Computed values

According to LDA, Sn2S2SeTe (space group P21/m) has a theoretical VBM–CBM gap of 0.00 eV.
According to MS1, TiSiC2 (space group Pmc2_1) has a theoretical VBM–CBM gap of 0.83 eV.
At the HSE06 level, NbAlSr2O6 (space group Fm-3m) (biaxial ε_∥ = +2.25%, (111) plane) shows a theoretical VBM–CBM gap of 4.40 eV.
At the HSE06 level, Sn2TiWSe8 (space group C2/m) shows a theoretical VBM–CBM gap of 0.00 eV.